* YGaAl$_{2}$N$_{4}$ (#25), lattice parameters set to ScGaAl$_{2}$N$_{4}$ values: r²SCAN lowest optical phonon at the zone centre (negative if imaginary) 123.0 cm⁻¹, mean electronic relative permittivity 5.329, long-wavelength refractive index (mean over directions) 2.308
* WHfVO$_{6}$ (#149): GGA-PBEsol (remark: not the ground state) lowest optical phonon at the zone centre (negative if imaginary) 109.2 cm⁻¹
* rock salt scandium monoselenide, (110) plane strained biaxially by +1.5%: LDA lowest optical phonon at the zone centre (negative if imaginary) 233.0 cm⁻¹
* TiMoGeC3 (P3m1), +1.6% biaxial strain in the (0001) plane, other dimensions held: PET-MAD-S 1.6 (machine-learned potential) lowest optical phonon at the zone centre (negative if imaginary) 55.72 cm⁻¹
* TiNb2Rh3 (P4/mmm): SevenNet-l3i5 (machine-learned potential) lowest optical phonon at the zone centre (negative if imaginary) 55.95 cm⁻¹
* NbWSe$_4$ (Cm), on the lattice of NbWTe4: r²SCAN+rVV10 lowest optical phonon at the zone centre (negative if imaginary) -50.71 cm⁻¹
* carbon dioxide (#136), under 6 GPa pressure: LDA lowest optical phonon at the zone centre (negative if imaginary) 174.3 cm⁻¹
* YCuTe$_{2}$ (#156): PET-OMAD-S (machine-learned potential) lowest optical phonon at the zone centre (negative if imaginary) 70.74 cm⁻¹